Simulation summary

Si diffusion along the coincident-site Mo(110)/Si3N4(0001) heterointerface (β-Si3N4), 15:2 supercell match, relative rotation 19.5°, with the strain (3.6% and 1.5%) applied to Si3N4 by RPBE (remark: the same calculation in r2SCAN missed its lab check; an idealized interface) → energy of the segregated solute minus that at its most stable site in bulk Mo -0.70 eV